Calculated properties

With rev-vdW-DF2, we obtain for the band of the C-H stretch of CH bonded to two C and Ru (5 modes per cell) at the reacting site before the step O-Ru(C5H5)(CO)2* + H2O → O-Ru(OH)(CO)2* + CpH (earlier: RuCpEt(CO)2 binds at O-H and loses Et as C2H6) on (101) surface of α-cristobalite SiO2 with 4.9 Q³ silanols/nm² (simulation cell of 1.6 nm²) an average interatomic distance in the bonds that stretch of 1.089 angstrom.